Relaxed structures from a DFT study of XeF2 adsorbed on GaN(0001), with NH2 on three in four of the top Ga atoms and NH3 on the rest

They can include metastable forms and reference structures, such as a clean host or a free molecule. Learned potentials proposed many of the starting structures, and made any amorphous part.

A slab (Ga48H36N60), relaxed in r2SCAN+rVV10 with the first 57 atoms held:
144
Lattice="11.0056 0 0 -5.5028 9.5311 0 0 0 29" pbc="T T F"
H 1.828 0.011 5
H -0.904 1.588 5
H 1.828 3.165 5
H 7.331 3.188 5
H 4.598 4.766 5
H 7.33 6.342 5
H 1.827 6.365 5
H -0.904 7.942 5
H 1.828 9.52 5
N 7.339 0.003 6.02
N 4.586 1.588 5.954
N 10.085 1.588 6.02
N 1.836 3.18 6.02
N 7.339 3.174 6.02
N -0.917 4.766 5.954
N 4.582 4.766 6.02
N -3.667 6.357 6.02
N 1.836 6.351 6.02
N -0.921 7.942 6.02
N 4.586 7.943 5.954
N -3.667 9.528 6.02
Ga 3.708 0.068 6.603
Ga 0.917 1.588 6.64
Ga 6.341 1.589 6.604
Ga 3.708 3.109 6.603
Ga -1.795 3.245 6.604
Ga 0.839 4.766 6.603
Ga 6.42 4.766 6.64
Ga -1.795 6.286 6.603
Ga 3.708 6.422 6.603
Ga 0.917 7.943 6.64
Ga 6.342 7.943 6.603
Ga 3.708 9.463 6.604
N 3.668 0 8.56
N 9.171 0 8.56
N 0.917 1.589 8.56
N 6.42 1.589 8.56
N -1.834 3.177 8.56
N 3.668 3.177 8.56
N 0.917 4.766 8.56
N 6.42 4.766 8.56
N -1.834 6.354 8.56
N 3.668 6.354 8.56
N -4.586 7.943 8.56
N 0.917 7.943 8.56
Ga 1.834 0 9.198
Ga 7.337 0 9.198
Ga -0.917 1.589 9.198
Ga 4.586 1.589 9.198
Ga 1.834 3.177 9.198
Ga 7.337 3.177 9.198
Ga -0.917 4.766 9.198
Ga 4.586 4.766 9.198
Ga -3.668 6.354 9.198
Ga 1.834 6.354 9.198
Ga -0.917 7.943 9.198
Ga 4.586 7.943 9.198
N 1.832 0.003 11.138
N -0.913 1.588 11.141
N 4.588 1.589 11.145
N 1.831 3.173 11.138
N 7.339 3.181 11.14
N -0.918 4.768 11.149
N 4.591 4.767 11.137
N 1.829 6.356 11.14
N 7.335 6.351 11.138
N -0.912 7.947 11.139
N 4.583 7.942 11.146
N 1.835 9.525 11.141
Ga 9.171 0.004 11.788
Ga 0.918 1.587 11.803
Ga 6.429 1.587 11.781
Ga 3.666 3.182 11.778
Ga 9.172 3.172 11.786
Ga 0.923 4.763 11.785
Ga 6.421 4.766 11.8
Ga 3.662 6.348 11.783
Ga -1.837 6.365 11.782
Ga -4.583 7.943 11.783
Ga 0.917 7.942 11.805
Ga -1.839 9.53 11.784
N 3.664 0.005 13.73
N 9.173 0.003 13.735
N 0.92 1.584 13.74
N 6.436 1.588 13.724
N -1.828 3.169 13.737
N 3.662 3.185 13.717
N 0.922 4.759 13.734
N 6.421 4.764 13.738
N 3.656 6.343 13.725
N -1.837 6.374 13.724
N -4.582 7.942 13.723
N 0.917 7.942 13.746
Ga 4.592 1.599 14.277
Ga -0.924 4.775 14.278
Ga 4.587 7.933 14.291
Ga -0.905 1.578 14.404
Ga 1.832 3.167 14.397
Ga 7.337 3.182 14.393
Ga 4.59 4.764 14.393
Ga 1.824 6.353 14.4
Ga 7.333 6.35 14.399
Ga -0.913 7.961 14.403
Ga -3.664 9.527 14.408
Ga 1.84 9.524 14.402
N 10.155 1.398 16.297
N 4.658 1.632 16.273
N 1.955 3.13 16.309
N 7.271 3.141 16.312
N 4.569 4.848 16.308
N -0.986 4.935 16.277
N -3.578 6.297 16.309
N 1.657 6.296 16.314
N 4.53 7.815 16.285
N -0.887 8.163 16.308
N -3.744 9.38 16.31
N 1.912 9.433 16.318
H -1.849 5.476 16.512
H 4.498 6.806 16.535
H 0.944 0.391 16.608
H 4.686 0.648 16.589
H 3.833 2.132 16.623
H 5.522 2.129 16.551
H 8.097 2.642 16.637
H 3.759 4.311 16.621
H -0.118 5.429 16.56
H -3.595 7.275 16.613
H 3.683 8.306 16.603
H 1.014 9.061 16.627
H 7.416 0.839 16.71
H 1.531 2.289 16.683
H -1.038 4.032 16.735
H 7.397 4.085 16.671
H 5.357 4.324 16.678
H 2.422 5.763 16.72
H 6.562 5.915 16.683
H 1.798 7.233 16.684
H -0.268 7.481 16.736
H -1.801 7.979 16.707
H 5.361 8.247 16.689
H 2.559 0.202 16.819
H 9.377 0.944 16.755
H 1.519 3.92 16.773
H -0.497 2.137 16.887
